Formula & Case & Functional & Remark & Kinetic energy of the reflected Ne [eV] & Share of its energy that the reflected Ne keeps [%] & Exit angle of the reflected Ne (from the normal) [degrees] & Scattering angle of the reflected Ne (from its incident direction) [degrees] \\
\hline
GaN(0001), with three Cl for every four top Ga atoms & one impact of a neutral 25 eV Ne atom, incident along the normal, on a line that passes 1.42 Å from Cl 1.8 Å above the top and 0.16 Å from Ga 0.1 Å below the top, slab at 0 K & r²SCAN molecular dynamics & not checked against measurements; one trajectory, not a mean & 9.19 & 36.8 & 14 & 166 \\